[r2SCAN+rVV10] freestanding (001)-oriented film of GeO2 in the α-PbO2 structure (Pbcn, 4 cation layers thick), Miller indices referred to a 4.3 × 5.3 × 4.8 Å cell, clean surface (remark: not checked against measurements): surface stress along the cell's 4.30 Å edge (positive if tensile) = -1.11 N/m, surface stress perpendicular to the cell's 4.30 Å edge (positive if tensile) = -5.92 N/m